Calculated properties

Crystal  Symmetry  Functional  Result
cubic ordered Sr₀.₂₅Ca₀.₇₅FeSn₃  No. 223  DFT-r2SCAN  mean atomic volume 23.4 Å³ per atom
V3Ni20P6  Fm-3m  DFT-r2SCAN  density 7.67 g/cc; E_compound − E_competing phases 52 meV atom⁻¹; cohesive energy 4.79 eV per atom; density of states at the Fermi energy 0.41 per eV per atom
monoclinic WO₃(N₂O₄)  No. 4  r2SCAN+rVV10  calculated E_g 1.64 eV
LiMnSi  P4/nmm  DFT-r2SCAN  shear modulus 31 GPa; E-modulus 80 GPa